Q: What does DFT (PBEsol) give for As2 La1 Mg1 Ni2 in P-3m1 (remark: without LO-TO splitting)?
A: The highest-frequency Γ mode without LO–TO splitting is 287 cm-1.